Calculated properties

The (100) surface of InAl4P2As3 (space group Imm2) (4.0 Å film) was studied in DFT-HSE06, where its ionisation energy equals 5.63 eV.
Co2NiCu2 (space group R-3m) was studied in DFT-PBEsol, where its magnetic moment per atom equals 0.78 μB per atom.
Substitutional tantalum on the copper site (Ta$_{\mathrm{Cu}}$) in 2H-CuAlO$_{2}$ (12.5% Ta) was studied in DFT-r2SCAN (remark: doubtful: differences from other cells or methods may come from unequal k-meshes, smearings or other settings), where its maximum atom-resolved spin moment equals 0.581 Bohr magnetons.
Within DFT-PBEsol, La2Pt2SiGe3 (space group Amm2) is found to have a density of states N(E) averaged over approximately E$_{F}$ ± 0.4 eV of 0.385 states/eV per atom and an energy relative to the composition-weighted average of LaPtSi$_{2}$ and LaPtGe$_{2}$ in their Cmcm forms of 25.27 meV/atom.
Within SCAN+rVV10, Tl$_{2}$ReCl$_{2}$Br$_{4}$ (space group C2/m, monoclinic) (remark: not the ground state; doubtful: it includes the strain energy of another functional's geometry) is found to have a formation energy of -0.89 eV atom⁻¹.
A (100) slab of MoRh$_{2}$ (space group Pnma, orthorhombic) (9.4 Å film) was studied in PET-OMat-S (machine-learned potential), where its surface energy per unit area equals 2.52 J/m².
Neutral nitrogen in an interstitial position (N$_{\mathrm{i}}$) in Ca$_{2}$MgCu$_{2}$ (space group P$\bar{3}$m1, trigonal) (30-atom cell) was studied in HSE12, where its density of states N(E) averaged over approximately E$_{F}$ ± 0.4 eV equals 0.436 states/eV per atom.
A neutral lithium-on-calcium antisite (Li$_{\mathrm{Ca}}$) in LiCaCl$_{3}$ (space group R3c, rhombohedral) (40-atom cell) was studied in DFT-HSE06, where its calculated widest DOS gap near the Fermi level E$_{F}$ equals 6.885 eV, its calculated gap between the highest occupied and lowest unoccupied levels equals 0.156 eV, its total spin moment m$_{s}$ of the cell equals 1 Bohr magnetons and its maximum atom-resolved spin moment equals 0.129 Bohr magnetons.
Within DFT-PBEsol, Mn substituting for Cu in Ni2CuIn2 (space group P-3m1) (1 in 6) is found to have a density of states N(E) averaged over approximately E$_{F}$ ± 0.4 eV of 0.558 states/eV per atom, a degree of spin polarisation around E$_{F}$ of 1.01 %, a total spin moment m$_{s}$ of the cell of 3.987 Bohr magnetons and a maximum atom-resolved spin moment of 3.496 Bohr magnetons.
Within BEEF-vdW, a neutral tin-on-copper antisite (Sn$_{\mathrm{Cu}}$) in Cu$_{6}$SnO$_{8}$ (space group Fm$\bar{3}$m, cubic) (30-atom cell, from the pure elements) (remark: doubtful: it includes the strain energy of another functional's geometry) is found to have a ΔE$_{f}$ of -0.36 eV.
Substitutional tellurium on the sulfur site (Te$_{\mathrm{S}}$) (next to 2 Sn and 1 Ta) in TaSn$_{3}$S$_{4}$Se$_{4}$ (space group P2/m, monoclinic) (1 in 8) was studied in HSE06+D3(BJ), where its density of states N(E) averaged over approximately E$_{F}$ ± 0.4 eV equals 0.160 states/eV per atom.
Within PET-OMat-S (machine-learned potential), Ti$_{5}$In$_{6}$ (space group Immm, orthorhombic) is found to have a VRH shear modulus G of 32.85 GPa, a Hill Young's modulus E$_{H}$ of 87.08 GPa, a VRH Poisson's ratio of 0.326, a longitudinal wave velocity of the polycrystalline aggregate of 4.285 km s⁻¹, an aggregate shear-wave velocity V$_{S}$ of 2.179 km s⁻¹ and a Debye temperature Θ$_{D}$ from the average sound velocity of 266.7 K.